Calculated properties

LiYSeS [R3m] | r²SCAN | DOS effective mass m$_{d}$* of the conduction band 1.2 m0 | effective density of states in the conduction band at room temperature 3.5e+19 cm^-3 | spacing of the two lowest CBs 2.48 eV | hole effective mass 0.99 m0 | valence band DOS mass 2.7 m0 | effective density of states in the valence band at room temperature 1.1e+20 cm^-3
TlMgRb$_{2}$Sb$_{2}$ [Ibam] | r²SCAN+rVV10 | shortest Mg–Sb distance 2.93 Å | shortest Tl–Sb distance 3.15 Å | shortest Rb–Tl distance 3.75 Å
PrCeO$_{2}$Te [I4mm] | HSE06 (remark: 4f levels left out) | theoretical E$_{g}$^dir 2.74 eV
Al$_{2}$ZnPdLa [Imm2] | r²SCAN | interband contribution to ε$_{2}$ at 3 eV 8.7 | interband contribution to ε$_{2}$ at 5 eV 8.3